## SnSrF6 (Fm-3m)
PBEsol results
computed smallest direct gap: 5.710 eV

## BeCN2 (I-4m2), (100) surface, 11.8 Å film
MGGAC results
computed smallest direct gap: 5.153 eV

## Rb4CsBr5 (001) surface (Immm), 12.2 Å film
SCAN+rVV10 results
computed smallest direct gap: 4.292 eV

## K2LiScCl6 (I4/m), (100) surface, 6.9 Å film
HISS results
computed smallest direct gap: 6.416 eV

## ZnCd4S4Se (100) surface (Imm2), 8.1 Å film
HISS+SOC results
computed smallest direct gap: 2.855 eV

## ZnMg4Se5 (11-20) surface (R3m), 6.2 Å film
PBEsol results
computed smallest direct gap: 2.477 eV

## Os2SrO6 (10-11) surface (P-31m), 10.2 Å film
HISS+SOC results
computed smallest direct gap: 0.323 eV

## YBiO2I2 (P4mm), sheet, 1 layer
HSEsol results
computed smallest direct gap: 3.218 eV

## CuAuSeS3 (001) surface (P2_1/m), 22.9 Å film
HSE03+SOC results
computed smallest direct gap: 1.526 eV

## Zn5S2SeTe2 (I-4m2), (100) surface, 4.0 Å film
r2SCAN results
computed smallest direct gap: 2.135 eV

## Na2KSb (110) surface (Fm-3m), 5.4 Å film
HSE06 results
computed smallest direct gap: 0.788 eV
experiment: Na2KSb (cubic, AlCu2Mn type, Fm-3m): band gap 1.0 eV (p-type)

## GaInSe3 (C2/m), 2D slab, 2 layers
HSE03 results
computed smallest direct gap: 1.580 eV